First-principles data

With PBE+D3(BJ)-ATM, we obtain for an aluminum dopant on a magnesium site (site 3 of 3) in CdMg5Te6 in C2, no. 5 (substitution level 1/15) a substitutional energy of 1.41 eV.
Calculations on a mercury dopant on an indium site in ordered Sc0.75In0.25N in I4/mmm, no. 139 (substitution level 1/4) with LDA (remark: doubtful: it includes the strain energy of another functional's geometry) yield a substitutional energy of 2.89 eV.
Calculations on a mercury dopant on an indium site in Ga2InO6Sc in R3, no. 146 (substitution level 1/4) with MACE-MPA-0 (machine-learned potential) yield a substitutional energy of 3.80 eV.
Calculations on a tin dopant on an aluminum site (site 5 of 6) in Al6As4PSb in Cm, no. 8 (substitution level 1/12) with GGA-PBEsol (remark: doubtful: it includes the strain energy of another functional's geometry) yield a substitutional energy of 1.38 eV.
With GGA-PBE, we obtain for a cadmium dopant on an yttrium site in AlO3Y in Imma, no. 74 (substitution level 1/8) (remark: doubtful: it includes the strain energy of another functional's geometry) a substitutional energy of 8.13 eV.
With GGA-PBE, we obtain for Ga substituting for Si in Ge2SiC in R3m (1 in 7) (remark: doubtful: it includes the strain energy of another functional's geometry) a substitutional energy of 0.27 eV.
With GGA-PBEsol, we obtain for an aluminum dopant on a zinc site (next to 4 S) in ordered Cd0.5Zn0.5S0.5Se0.5 in R3m, no. 160 (substitution level 1/8) a substitutional energy of 0.42 eV.
Calculations on a hafnium dopant on a germanium site in ordered Ge0.25Si0.75O2 in P2/m, no. 10 (substitution level 1/4) with PET-OMAD-S (machine-learned potential) yield a substitutional energy of -3.67 eV.
With LDA, we obtain for a titanium dopant on a niobium site in NaNbO3 in R3c, no. 161 (substitution level 1/8) a substitutional energy of 1.57 eV.
Calculations on a cobalt dopant on a nickel site in MoNiP in P-62m, no. 189 (substitution level 1/9) with PET-OMat-S (machine-learned potential) yield a substitutional energy of -0.14 eV.
With GGA-PBEsol, we obtain for a bismuth dopant on a platinum site (site 2 of 2) in PdPtS2 in Pmm2, no. 25 (substitution level 1/8) a substitutional energy of 0.72 eV.
With r²SCAN, we obtain for Cu substituting for Au in B2 MgAu in Pm-3m (1 in 16) (remark: doubtful) a substitutional energy of 1.07 eV.
Calculations on a phosphorus dopant on a sulfur site in ordered NiSe0.5S0.5 in P3m1, no. 156 (substitution level 1/9) with GGA-PBEsol yield a substitutional energy of -0.11 eV.
With WC, we obtain for a carbon dopant on a nitrogen site in zinc-blende InN (substitution level 1/16) (remark: doubtful: it includes the strain energy of another functional's geometry) a substitutional energy of 3.08 eV.
With GGA-PBE, we obtain for an arsenic dopant on a sulfur site in a sheet of GeS (substitution level 1/16) a substitutional energy of 1.55 eV.
Calculations on a copper dopant on a lead site (next to 5 S and 1 Te) in Pb7S5Te2 in P-1, no. 2 (substitution level 1/14) with r²SCAN yield a substitutional energy of 1.66 eV.